Simulation summary

## H2O adsorbed on Ru(0001) precovered with 1.3 PhEt per nm², 1.59 nm² cell, PhEt: ethylbenzene
RPBE//rev-vdW-DF2 results
remark: the same calculation in rev-vdW-DF2 missed its lab check on clean surfaces; the clean surface's cell may differ in width
weakening of adsorption relative to the clean surface (positive if weaker): 0.12 eV

## Al(CH₃)₃ adsorbed on F-precovered Mo(110) with 10.7 F atoms per nm², slab area 1.12 × 10⁻¹⁴ cm² per cell
optB88-vdW//rev-vdW-DF2 results
remark: the same calculation in rev-vdW-DF2 missed its lab check on clean surfaces; the layer rearranges into a higher form than its reference, and a lower one may exist; an adsorbed state may be short-lived; the layer has a lower arrangement that the search missed
weakening of adsorption relative to the clean surface (positive if weaker): 0.23 eV

## O₂* on Ir(111) at an EtCp precoverage of 1.9 nm⁻², slab area 1.61 × 10⁻¹⁴ cm² per cell
rev-vdW-DF2 results
remark: this method missed its lab check on clean surfaces; the clean surface's cell may differ in width
weakening of adsorption relative to the clean surface (positive if weaker): -0.10 eV